With r2SCAN, we obtain for ZrTa2Rh9 [P-3m1] (-2% uniaxial strain along [11-20]) (remark: without LO-TO splitting) a top zone-centre optical mode of 262 1/cm.

With MACE-MPA-0 (machine-learned potential), we obtain for CaIrSn [P4/nmm] (remark: without LO-TO splitting) a top zone-centre optical mode of 164 1/cm.

Calculations on CdCaSr [P4/nmm, No. 129] with PET-MAD-S 1.6 (machine-learned potential) (remark: without LO-TO splitting) yield a top zone-centre optical mode of 203 1/cm.

With HSE06, we obtain for MnV$_{3}$ [Cmmm, No. 65] (remark: without LO-TO splitting) a top zone-centre optical mode of 297 1/cm.

Calculations on AlBAsSb [Pmm2] (-1% biaxial strain in the (001) plane) with PBEsol (remark: without LO-TO splitting) yield a top zone-centre optical mode of 562 1/cm.

With HSE06, we obtain for GdKTe$_{2}$ [R$\bar{3}$m, No. 166] (under uniaxial strain of +1.6% in the [0001] direction, other dimensions fixed) (remark: without LO-TO splitting) a top zone-centre optical mode of 149 1/cm.

With r2SCAN, we obtain for RuSrBa$_{2}$O$_{6}$ [I4/m, No. 87] (remark: not the ground state; without LO-TO splitting) a top zone-centre optical mode of 737 1/cm.

With r2SCAN, we obtain for ordered In$_{0.5}$Al$_{0.5}$P [R3m, No. 160] (biaxially strained by +1% in the (11$\bar{2}$0) plane) (remark: without LO-TO splitting) a top zone-centre optical mode of 437 1/cm.